DFT results

According to r2SCANh, trigonal MgCdZnSe3 in P3m1, #156 has a volume of 26 Å³ per atom. At the PET-OMAD-S (machine-learned potential) level, orthorhombic Li5NBr2 in Immm, #71 shows a volume of 17 Å³ per atom. At the r2SCAN meta-GGA level, cubic HfPdAgAl in F-43m, #216 (at p = 10 GPa) shows a volume of 16 Å³ per atom. According to OFR2, RhGe2 in Fm-3m has a volume of 17 Å³ per atom. According to TM, monoclinic Mg2CdTe3 in Cc, #9 has a volume of 34 Å³ per atom. At the r2SCAN+rVV10 level, trigonal Be3Zn3Se5Te in P3m1, #156 shows a volume of 21 Å³ per atom. According to optB88-vdW, Sc2CoPd in P4/mmm has a volume of 16 Å³ per atom. At the optB88-vdW level, trigonal TiSnPtSe6 in P3m1, #156 (biaxial ε∥ = +1.2%, (0001) plane) shows a volume of 24 Å³ per atom.